SiH2Cl2 adsorbed on Ni/Si-terminated NiSi(111) precovered with 8.6 CO per nm², 1.16 nm² cell | rev-vdW-DF2 (remark: the surface itself rearranges) | d_max(Cl-Si) within the adsorbate 2.08 Å | silicon–hydrogen bond length in the adsorbate 1.48 Å
the aqueous equilibrium [TeO(C2O4)(OH)3]⁻ + C2H2O4 ⇌ [TeO(C2HO4)2(OH)3]⁻, ligand, in any protonation state: oxalate | LC-ωPBE-D3(BJ)/SMD//B3LYP-D4 with no outer waters (remark: not checked against measurements, and ωB97M-V/SMD's mean absolute error on binding constants is 9.3 log units) | log K at 25 °C -9.5
zinc-blende GaAs (F-43m), As on Ga's site next to O on As's site, charge +1, C3v symmetry | PBEsol at r2SCAN's lattice | mean O–Ga distance over 3 neighbors of the defect O atom in a 64-site cell with one k-point 1.997 Å
hexagonal BN, N_B-V_B associate, at the measured lattice, charge +1, spin 1, about C2v symmetry, nucleus: B with 3 N at 1.42 to 1.44 Å, 2.5 Å from the atom with the most spin, mean of 2 alike | r2SCAN on HSE06 geometries (remark: in a test radical the isotropic part was over 25% off the all-electron value) | ¹¹B Fermi contact term A_iso -1.22 MHz | ¹¹B anisotropic hyperfine constant b (A∥ = a + 2b) -0.58 MHz
a single Au adatom at an A step (with a square microfacet) of Ag(111) | transition-state theory on r2SCAN+rVV10 (remark: this method missed its lab check on barriers) | terrace site-to-site jump frequency per path at 25 °C 5.1e+10 s⁻¹
Ti (P6₃/mmc), suspended 0.87 nm diameter [21̄1̄0]-oriented nanowire, periodic cell containing 10 atoms | PBEsol on rescaled r2SCAN geometries (remark: not checked against measurements) | per-atom excess energy E_exc vs. bulk (0 K) 1.077 eV/atom | energy relative to bulk, normalised to the nominal surface area (T = 0 K) 2.21 J m⁻²
diamond cubic Si, Se_Si-Sn_Si associate, lowest-energy configuration for each charge state | HSE | hydrostatic strain-induced shift in formation energy for charge state q = +1 at ΔV/V = -1.5%, with EF at the valence band maximum 150 meV | hydrostatic strain-induced shift in formation energy for charge state q = +1 at ΔV/V = +1.5%, with EF at the valence band maximum -148 meV | formation energy shift for q = +1 at EF = EV under -2% in-plane biaxial strain on (001), energetically preferred orientation 313 meV | formation energy shift for q = +1 at EF = EV under +2% in-plane biaxial strain on (001), energetically preferred orientation -114 meV | E_form(ε = -1%) − E_form(ε = 0), uniaxial σ ∥ [110], q = +1, EF = EV, lowest-energy orientation 116 meV | E_form(ε = +1%) − E_form(ε = 0), uniaxial σ ∥ [110], q = +1, EF = EV, lowest-energy orientation -40 meV
amorphous 2:1:2 indium-gallium-zinc oxide, Zn atom (bonded to 4 O; 2.39 Å from the defect) at interstitial H (charge +1; as a hydroxyl; nearest metals Zn at 2.4 Å, Zn at 2.4 Å, In at 2.5 Å, In at 2.6 Å and Ga at 2.7 Å) | HSE06 on r2SCAN geometries (remark: such values missed their lab check; a learned potential made the glass) | ⁶⁷Zn quadrupolar coupling constant C_Q -17.4 MHz